Ce3 Cl4 Eu1 O4 in Pmm2, #25
functional: r2SCAN+U
5d orbital population per Ce atom (occupied states): 1.2
cerium 5d band centre (filled states only, Fermi level at zero): -4.42 eV
4f orbital population per Ce atom (occupied states): 1.1
cerium 4f band centre (filled states only, Fermi level at zero): -0.66 eV
5d orbital population per Eu atom (occupied states): 1.0
europium 5d band centre (filled states only, Fermi level at zero): -4.23 eV

Au1 Gd1 Te2 in P-42₁m, #113
functional: r2SCAN+rVV10
volume: 28.7 Å3/atom

L21 Pd₂MnIn
functional: r2SCAN
shear modulus μ: 33.0 GPa
modulus of elasticity in tension: 91.7 GPa
Poisson's ratio ν: 0.39
density ρ: 9.80 g/cm^3
bulk modulus under hydrostatic loading: 137 GPa
universal elastic anisotropy (A_U): 8.1

MgCo3Ru3P4 in P-6m2
functional: r2SCAN
(ρλ)_max (worst transport axis): 21.9 ×10⁻¹⁶ Ω m²